Simulation summary

crystal & symmetry & theory & result \\
\hline
hexagonal K$_2$Pb$_3$(CO$_3$)$_3$F$_2$ & #194 & r2SCAN+rVV10 & enthalpy of formation -1.9 eV/atom \\
spinel CdSc$_2$S$_4$ & - & r2SCANh & mean atomic volume 22 A^3/atom \\